According to B2GP-PLYP-D3(BJ)//ωB97X-D3(BJ), gaseous TaCl5(SMe2) (name: pentachloro(dimethyl sulfide)tantalum) (remark: not checked against measurements) has a vertical ionization energy of 10.00 eV, a vertical electron affinity of 1.89 eV, an adiabatic electron affinity of 2.22 eV and an anion vertical detachment energy of 2.49 eV.

At the CCSD(T)//ωB97X-D3(BJ) level, the gas-phase dissociative ionization e⁻ + Si(vinyl)3 → Si(vinyl)2 + C2H3⁺ + 2 e⁻ (remark: not checked against measurements) shows a thermochemical threshold energy at 0 K of 11.56 eV.

According to DFT-r2SCAN, diffusion of the Si self-interstitial along the (113) twin boundary in C54 TiSi2 (a, b, c in order of increasing length) (remark: not checked against measurements; may depend on the cell's width) has a migration barrier (along [1-10]) of 0.65 eV, a migration barrier (in the plane, perpendicular to [1-10]) of 0.65 eV, a migration barrier in the easiest direction minus the bulk's of 0.59 eV and a migration barrier in the easiest direction minus the bulk's, plus the segregation energy of -1.38 eV.

At the DD-r²SCAN level, tantalum in an interstitial position in monoclinic HfO2 (P21/c, #14) (M_tot = 0 μ_B at q = +5, M_tot = 1 μ_B at q = +4) (remark: the same atoms are lower as another defect; an unsure charge correction; such values missed their lab check) shows a relaxation energy (charge +5, from the geometry of charge +4) of 0.97 eV, a Huang Rhys factor (charge +5, from the geometry of charge +4) of 23, an effective phonon energy (charge +5, along the +5/+4 configuration coordinate) of 36 meV, a relaxation energy (charge +4, from the geometry of charge +5) of 1.00 eV, a Huang Rhys factor (charge +4, from the geometry of charge +5) of 23 and an effective phonon energy (charge +4, along the +5/+4 configuration coordinate) of 36 meV.

At the DFT-r2SCAN level, Cl-decorated Σ5 (310)[001] symmetric tilt GB in face-centred cubic Cu (taking the place of copper atoms, 2.47 solute atoms per square nanometre) shows a shortest Cl-Cu distance of 2.27 Å, a Bader charge of the Cl solute of -0.61 e and an expansion normal to the boundary, relative to the clean one of 0.24 Å.

At the DFT (LDA) level, B-substituted wurtzite Al0.75Sc0.25N (8.33% cation-site substitution) ((0001) growth plane, +1% biaxial strain, disorder represented by a single quasi-random Al32Sc12B4N48 supercell) (remark: not checked against measurements) shows a lattice constant a of 3.218 Å and a lattice constant c of 4.844 Å.

According to HSE06 ΔSCF on r²SCAN+rVV10 geometries, a Cl atom (bonded to Al of the surface) of reacted BCl3 (split into BCl2 (on Al and O) and Cl (on Al)) on pristine α-Al2O3(0001) (adsorption density 0.73 nm⁻²) (remark: its lab check passed, but had no case like this; other products may be lower) has a core-level Cl 2p3/2 binding energy (from the vacuum level of the adsorbate-free surface, calibrated to one measured line) of 203.25 eV.

At the RPBE//rev-vdW-DF2 level, SiClN(C(CH3)(NCH3))(CH3)* → Me-amd* + SiCl* on the Ru/Si-terminated (110) surface of CsCl-type RuSi (Me-amd: N,N'-dimethylacetamidinate) shows an activation barrier from the adsorbed reactant of 0.63 eV.